{"compound": "monoclinic Au3In2Ni4", "space_group": "C2/m", "system": "+2% biaxial strain in the (001) plane", "method": "r2SCAN+SOC", "density of electronic states g(E) within roughly 0.2 eV on either side of the Fermi level [states/eV per atom]": 0.585}